Computed values

With DFT-HSE06, we obtain for nitrogen replacing oxygen in low quartz (SiO2) (charge +1, spin 1, about C1 symmetry, nucleus: O with 2 Si at 1.59 to 1.64 Å, 2.6 Å from the atom with the most spin) (remark: HSE06, which gave the structure, may spread the hole too far) a ¹⁷O A-tensor eigenvalue of smallest magnitude of 0.08 MHz, a ¹⁷O HFC principal value A_ii (second largest in magnitude) of -1.23 MHz, a ¹⁷O principal hyperfine coupling constant (largest in magnitude) of -16.8 MHz and a core contribution to the ¹⁷O Fermi contact term of 4.73 MHz.
Calculations on Co on Hf's site in monoclinic HfO2 (P21/c) (charge +1, spin 1, about C1 symmetry, nucleus: O with 1 Co at 1.86 Å and 2 Hf at 2.08 to 2.09 Å, 1.86 Å from the atom with the most spin) with DFT-HSE06 (remark: a lower, rearranged state exists; the ground state is unsure) yield a ¹⁷O A-tensor eigenvalue of smallest magnitude of -6.04 MHz, a ¹⁷O HFC principal value A_ii (second largest in magnitude) of -12.4 MHz, a ¹⁷O principal hyperfine coupling constant (largest in magnitude) of 14.9 MHz and a core contribution to the ¹⁷O Fermi contact term of -4.64 MHz.